First-principles data

Formula, Space group, Case, Theory, Result
CuAl2, No. 140, Re at the Al position, r2SCAN meta-GGA, net Bader charge of rhenium -1.86 e; Re magnetic moment 0 Bohr magnetons; defect relaxation volume -4.5 Å^3; shortest Re-Al interatomic distance 2.50 Å; shortest Re-Cu interatomic distance 2.71 Å
2H-WSe2, -, "Re at the W position, 2H polytype, at the measured lattice, charge -1, atom: Re with 6 Se at 2.46 to 2.55 Å and 2 W at 3.01 to 3.02 Å, part of the defect", r2SCAN meta-GGA, net Bader charge on Re in the ground state 0.56 e
ZrC, No. 225, Re interstitial migration, r2SCAN meta-GGA, q_Bader(Re) at the transition state 0.63 e; magnetic moment of Re at the transition state 0 Bohr magnetons; V_rel (saddle point) 26.1 Å^3; shortest Re-C interatomic distance at the saddle point 1.93 Å; shortest Re-Zr interatomic distance at the saddle point 2.25 Å